Calculated properties

V6CrMn in Amm2, (001) surface, ending in V2Cr over V by DFT-r2SCAN → work function 4.57 eV
IrRh4Y5 in P4/mmm, (001) slab, terminated by half a plane of Y over Rh, Y, Rh, Y and Ir by DFT-r2SCAN → work function 2.32 eV